{"compound": "CeCuSn", "space_group": "P63/mmc, no. 194", "method": "r2SCAN meta-GGA", "sizes of spin moments (with spin-orbit coupling, Ce) [μB]": 1.00, "net spin moment (with spin-orbit coupling) [μB per formula unit]": 1.03}